Simulation summary

| formula | space group | case | measured | functional | remark | incompressibility [GPa] |
|---|---|---|---|---|---|---|
| trigonal C6 Si5 Sn1 | P3m1, trigonal | - | - | DFT (PBE) | - | 192 |
| cubic gallium antimonide | - | - | bulk modulus = 56.3 GPa (zincblende) | DFT (PBE) | - | 46 |
| cubic Cu₂O (cuprous oxide) | Pn3̄m, cubic | - | bulk modulus = 111.96 GPa (298 K, adiabatic) | RPBE+D3 | - | 100 |
| monoclinic S2 Se6 Sn1 Zr3 | Pm, monoclinic | - | - | GFN1-xTB (tight binding) | doubtful: it relaxed to a cell whose proportions differ from the given one's by over 8% | 43 |
| YAlSi2O7 | C2/m | - | - | MACE-MPA-0 (machine-learned potential) | - | 139 |
| monoclinic Al3 Ga3 N8 Sc2 | Pm, monoclinic | - | - | PET-OMAD-S (machine-learned potential) | - | 174 |
| tetragonal Mn1 Ni1 | P4/mmm, tetragonal | cell parameters taken from IrMn | - | DFT (PBE) | - | 113 |
| In2Ga3AlP6 | Cm | - | - | GFN1-xTB (tight binding) | - | 72 |
| rhombohedral Al3 In1 O8 Zn2 | R3̄m, rhombohedral | - | - | MACE-MPA-0 (machine-learned potential) | - | 171 |
| t-tellurium | - | - | bulk modulus = 24 GPa | MACE-MPA-0 (machine-learned potential) | doubtful: it relaxed to a cell whose proportions differ from the given one's by over 8% | 42 |
| monoclinic Co2 Fe1 S4 | C2/m, monoclinic | - | - | PET-OMat-S (machine-learned potential) | - | 82 |
| YSc2In2N5 | Immm | - | - | DFT (PBE) | - | 170 |
| monoclinic ordered Ta₀.₅Nb₀.₅Al₂ | P2, monoclinic | - | - | PET-MAD-S 1.6 (machine-learned potential) | - | 120 |
| trigonal Ba3 O9 Sn2 Zr1 | P3̄m1, trigonal | - | - | DFT (PBE) | - | 140 |
| KCdSb | P4/nmm | - | - | DFT (PBEsol) | - | 25 |
| L12 TaIr₃ | Pm3̄m, cubic | - | - | r2SCAN meta-GGA | - | 339 |
| orthorhombic O8 Ta1 Ti3 | Cmmm, orthorhombic | - | - | PET-OMat-S (machine-learned potential) | - | 213 |
| face-centered cubic titanium | - | - | Ti (P63/mmc): bulk modulus = 108 GPa (polycrystal, 293 K) | spline MEAM (force field) | - | 99 |
| B1 lithium hydride | - | - | bulk modulus = 31.95 GPa (single crystal, 298 K, natural Li isotopes, adiabatic) | r2SCAN meta-GGA | - | 39 |
| trigonal Cu2 Ga1 O4 Sc1 | P3̄m1, trigonal | - | - | DFT (PBEsol) | - | 154 |
| orthorhombic Ge1 Hf1 O8 Si2 | Cmm2, orthorhombic | - | - | MACE-MPA-0 (machine-learned potential) | - | 241 |
| wurtzite BAs | P63mc | - | BAs (cubic, F-43m): bulk modulus = 148 GPa | DFT-LDA | - | 149 |
| rhombohedral Co3 Ge1 Ni1 Si3 | R3, rhombohedral | - | - | SevenNet-l3i5 (machine-learned potential) | - | 204 |
| monoclinic Ge2 Ir2 Pd4 Si1 | Pm, monoclinic | - | - | PET-OMat-S (machine-learned potential) | - | 160 |
| hexagonal CsBr (cesium bromide) | P6₃/mmc, hexagonal | - | CsBr (cubic, Pm-3m): bulk modulus = 16 GPa (polycrystal, 293 K) | r2SCAN meta-GGA | - | 9 |
| cubic YPdBi (yttrium palladium bismuthide) | F4̄3m, cubic | cell parameters taken from YNiBi | - | DFT-LDA | - | 160 |
| In3GaAs4 | P-43m | - | - | DFT-LDA | - | 63 |
| tetragonal Bi2 Co1 O6 Ru1 | P4/mmm, tetragonal | - | - | SevenNet-0 (machine-learned potential) | - | 174 |
| LiZnPTe4 | I-4 | - | - | PET-MAD-S 1.6 (machine-learned potential) | - | 22 |
| trigonal Hg3 S2 Te1 | P3m1, trigonal | cell parameters taken from Cd₃S₂Te | - | PET-OMat-S (machine-learned potential) | - | 47 |
| orthorhombic C1 N2 Nb1 Ti2 | Imm2, orthorhombic | - | - | PET-MAD-S 1.6 (machine-learned potential) | - | 259 |
| hexagonal ordered Si₀.₅Sn₀.₅ | P6₃mc, hexagonal | - | - | PET-OMat-S (machine-learned potential) | - | 53 |